DFT results

Within PBEsol, cadmium incorporated on the indium sublattice (Cd$_\text{In}$) in trigonal AuInTe$_{2}$ (P3m1) (1 in 9) is found to have a substitutional energy of -0.58 eV.

orthorhombic BaSrZr$_{2}$O$_{6}$ (Cmcm) was studied in r²SCAN, where its density equals 5.793 g cm⁻³, its average nearest-neighbor distance equals 2.225 Å, its length of lattice vector a equals 8.303 Å, its b lattice parameter equals 8.366 Å, its c equals 8.309 Å and its Zr–neighbour distance averaged over the 6 closest atoms equals 2.103 Å.